Simulation summary

[HSE06] monoclinic ZrO2 (P21/c), complex of Al replacing Zr and C replacing O, charge +2, spin 1/2, on the O site with 3 Zr at a mean 2.09 Å, about C1 symmetry, nucleus: O with 1 Al at 1.88 Å and 3 Zr at 2.19 to 2.30 Å, 2.72 Å from the atom with the most spin: isotropic ¹⁷O hyperfine coupling a = -8.08 MHz, axial ¹⁷O hyperfine coupling b (A∥ = a + 2b) = -2.23 MHz, net spin on the atom (in its Voronoi cell) = 0.014 electrons, net s spin on the atom (in its PAW sphere) = 0.001 electrons, net p spin on the atom (in its PAW sphere) = 0.009 electrons